unsupported 2-cation-layer (111) slab cleaved from ferroelectric o-ZrO2 (Pca21), polar axis along c, bare slab, optimized in-plane lattice constants, areas and face labels from the as-cut cell and its polarization by HSE06 on r2SCAN+rVV10 geometries (remark: not checked against measurements) => energy of the crystal that it was cut from relative to the bulk monoclinic (P21/c) phase 62.7 meV per cation
T-phase (P42/nmc) Hf0.5Zr0.5O2 (001) film with 6 layers of metal ions and vacuum on both sides, Miller indices referred to a 3.6 × 3.6 × 5.2 Å cell, alternating Hf and Zr planes, 1 O each replaced by 2 Cl per surface per 26 Å² cell by r2SCAN+rVV10 (remark: not checked against measurements) => energy of the crystal that it was cut from relative to the bulk monoclinic (P21/c) phase 94.5 meV per cation